{"formula": "gallium nitride", "case": "W interstitial, charge 0, atom: N with 4 Ga at 1.95 to 1.96 Å, 4.2 Å from the defect", "xc": "HSE06 ΔSCF on r2SCAN geometries", "remark": "such values missed their lab check; metastable, as the same atoms form a lower defect", "N 1s XPS chemical shift relative to the defect-free host [eV]": 0.15}
{"formula": "WCl5 adsorption on the pristine TiN(111) slab with Ti termination", "case": "molecular adsorption, coverage 1.08 nm⁻²", "xc": "r2SCAN+rVV10", "remark": "the program warned about an electronic state; may include a change of the slab's magnetic state; the slab's magnetism is unchecked; the slab's magnetism is probably much exaggerated; at best metastable, as a reacted form is lower in r2SCAN+rVV10", "closest bonding distance of adsorbate W to surface Ti [angstrom]": 2.53, "closest bonding distance of adsorbate Cl to surface Ti [angstrom]": 2.45, "maximum adsorption-induced W–Cl bond length change [angstrom]": 0.265}
{"formula": "IGZO", "sg": "P2/m", "case": "W incorporated on the In sublattice complexed with Zn on the Ga site, ordered cation arrangement, at the In site with 6 O nearest neighbours, mean distance 2.19 Å, net magnetization 0 μB in charge state +2 and 1 μB in charge state +1", "xc": "HSE", "remark": "such energies were too low in their lab check", "vertical absorption energy for exciting an electron from the defect at charge +1 to the conduction band [eV]": 1.73, "photon energy of vertical emission on hole capture at charge +1, if radiative [eV]": 1.29}
{"formula": "Li/Ti co-substituted wurtzite GaN with cation-site fractions of 4.17% Li and 8.33% Ti", "case": "stress-free, single Ga42Ti4Li2N48 special quasirandom structure, collective polarization reversal through the hexagonal-BN-like intermediate", "xc": "r²SCAN", "remark": "not checked against measurements", "ΔEsw (switching barrier) [meV per formula unit]": 382.5, "energy of the switched state relative to the initial state, with the dopant sites unchanged [meV per formula unit]": -5.0, "½ΔP on switching, c-axis component [μC/cm2]": 131.4}